Calculated properties

C6H4BF3O2 in P21/c | r2SCAN+rVV10 | electrons per atom (filled shells, C 2p): 2.6 | band centre from the valence band top (filled shells, C 2p): -4.68 eV | electrons per atom (filled shells, H 1s): 0.5 | band centre from the valence band top (filled shells, H 1s): -6.31 eV | electrons per atom (filled shells, B 2p): 1.3 | band centre from the valence band top (filled shells, B 2p): -5.00 eV